Computed values

compound	symmetry	theory	result
LaPt4B4	P42/n	DFT (r2SCAN)	net magnetic moment 0.0 μB per atom
cubic Ba2YTaO6	Fm-3m, #225	DFT (r2SCAN)	formation energy -3.5 eV per atom
Na3W2Br9	Cm	r²SCAN+rVV10	volume 28 Å³ per atom
tetragonal Cs2KSrF5	I4mm, #107	DFT (r2SCAN)	net magnetic moment 0.0 μB per atom